{"formula": "HfTi3O8", "sg": "Immm, orthorhombic", "case": "+3.6% biaxial strain in the (001) plane, other dimensions held", "xc": "PET-MAD-S 1.6 (machine-learned potential)", "energy relative to the unstrained cell [meV/atom]": 51.67, "mean in-plane stress, positive in tension [GPa]": 19.60}